Within transition-state theory on r2SCAN+rVV10, bis(cyclopentadienyl)ruthenium adsorbed on Ru(0001) surface covered by a quarter monolayer of oxygen on hcp sites in a (2×2) pattern (1.01 nm² surface unit cell) (remark: not checked against measurements) is found to have an Arrhenius desorption activation energy of the intact molecule at 250 °C of 1.04 eV, a log10 of the prefactor of molecular desorption in s⁻¹ at 250 °C of 16.7, a log10 of the rate constant for non-dissociative desorption in s⁻¹ at 150 °C of 4.2, a log10 of the rate constant for non-dissociative desorption in s⁻¹ at 250 °C of 6.6, a log10 of the rate constant for non-dissociative desorption in s⁻¹ at 350 °C of 8.2 and a log10 of the rate constant for non-dissociative desorption in s⁻¹ at 450 °C of 9.3.
MoCl5 adsorbed on a full inhibitor layer of benzenethiol (bound by PhSH → C6H5* + S* + ½ H2; 2.0 per nm²) on W (110), bare (1.48 nm² surface unit cell) was studied in transition-state theory on r2SCAN+rVV10 (remark: not checked against measurements; the inhibitors move aside, over an unknown barrier; with estimated vibrations), where its Arrhenius desorption activation energy of the intact molecule at 400 °C equals 2.10 eV, its log10 of the prefactor of molecular desorption in s⁻¹ at 400 °C equals 18.7, its log10 of the rate constant for non-dissociative desorption in s⁻¹ at 250 °C equals -1.5, its log10 of the rate constant for non-dissociative desorption in s⁻¹ at 400 °C equals 3.0 and its log10 of the rate constant for non-dissociative desorption in s⁻¹ at 550 °C equals 5.8.
Within transition-state theory on rev-vdW-DF2//r2SCAN+rVV10, Mo(CO)6 adsorbed on amorphous SiO2 with 4.1 OH per nm² (1.45 nm² cell) (remark: not checked against measurements; one patch of a glass that a learned potential made; the slab has a lower form) is found to have an Arrhenius desorption activation energy of the intact molecule at 250 °C of 0.53 eV, a log10 of the rate constant for non-dissociative desorption in s⁻¹ at 150 °C of 11.3 and a log10 of the rate constant for non-dissociative desorption in s⁻¹ at 250 °C of 12.5.
Within transition-state theory on rev-vdW-DF2//r2SCAN+rVV10, GaCl3 adsorbed on a full inhibitor layer of (dimethylamino)trimethylsilane (bound by SiMe3(NMe2) + H* → SiC3H9* + C2H7N; 2.7 per nm²), less one molecule per cell, on amorphous Al2O3 surface bearing 7.2 OH groups per nm² (1.11 nm² surface unit cell) (remark: not checked against measurements; one patch of a glass that a learned potential made; the slab has a lower form; with estimated vibrations) is found to have an Arrhenius desorption activation energy of the intact molecule at 250 °C of 1.80 eV, a log10 of the rate constant for non-dissociative desorption in s⁻¹ at 150 °C of -3.0, a log10 of the rate constant for non-dissociative desorption in s⁻¹ at 250 °C of 1.1 and a log10 of the rate constant for non-dissociative desorption in s⁻¹ at 350 °C of 3.9.
Within transition-state theory on rev-vdW-DF2//r2SCAN+rVV10, aniline adsorbed on amorphous Si3N4, surface groups: 4.3 NH2/nm² + 4.3 NH/nm² (1.16 nm² surface unit cell) (remark: not checked against measurements; one patch of a glass that a learned potential made; the reference surface relaxed to a lower form; the slab has a lower form) is found to have an Arrhenius desorption activation energy of the intact molecule at 250 °C of 0.71 eV, a log10 of the rate constant for non-dissociative desorption in s⁻¹ at 150 °C of 8.7, a log10 of the rate constant for non-dissociative desorption in s⁻¹ at 250 °C of 10.3, a log10 of the rate constant for non-dissociative desorption in s⁻¹ at 350 °C of 11.4 and a log10 of the rate constant for non-dissociative desorption in s⁻¹ at 450 °C of 12.1.
Within transition-state theory on HSE06-D3(BJ)//r2SCAN+rVV10, bis(ethylcyclopentadienyl)ruthenium adsorbed on a full inhibitor layer of butylphosphonic acid (bound by BuPO3H2 + OH* → PC4H10O3* + H2O; 1.4 per nm²) on a-WO3 with 4.1 OH/nm² (W native oxide model) (1.46 nm² surface unit cell) (remark: not checked against measurements; its electronic state is in doubt; one patch of a glass that a learned potential made; with estimated vibrations) is found to have an Arrhenius desorption activation energy of the intact molecule at 250 °C of 1.03 eV, a log10 of the rate constant for non-dissociative desorption in s⁻¹ at 150 °C of 5.9, a log10 of the rate constant for non-dissociative desorption in s⁻¹ at 250 °C of 8.3 and a log10 of the rate constant for non-dissociative desorption in s⁻¹ at 350 °C of 9.9.
Bis(cyclopentadienyl)dimethylhafnium adsorbed on a full inhibitor layer of acetic acid (bound by AcOH + OH* → C2H3O2* + H2O; 6.7 per nm²) on amorphous HfO2 with 6.7 OH per nm² (1.19 nm² cell) was studied in transition-state theory on ωB97M-V//r2SCAN+rVV10 (remark: not checked against measurements; one patch of a glass that a learned potential made; with estimated vibrations), where its Arrhenius desorption activation energy of the intact molecule at 250 °C equals 0.83 eV, its log10 of the rate constant for non-dissociative desorption in s⁻¹ at 150 °C equals 7.8, its log10 of the rate constant for non-dissociative desorption in s⁻¹ at 250 °C equals 9.8 and its log10 of the rate constant for non-dissociative desorption in s⁻¹ at 350 °C equals 11.0.
Within transition-state theory on r2SCAN+rVV10, phenol adsorbed on Cu (111), bare (0.88 nm² surface unit cell) is found to have an Arrhenius desorption activation energy of the intact molecule at 250 °C of 0.87 eV, a log10 of the prefactor of molecular desorption in s⁻¹ at 250 °C of 16.4, a log10 of the rate constant for non-dissociative desorption in s⁻¹ at 150 °C of 6.0, a log10 of the rate constant for non-dissociative desorption in s⁻¹ at 250 °C of 8.0, a log10 of the rate constant for non-dissociative desorption in s⁻¹ at 350 °C of 9.3 and a log10 of the rate constant for non-dissociative desorption in s⁻¹ at 450 °C of 10.3.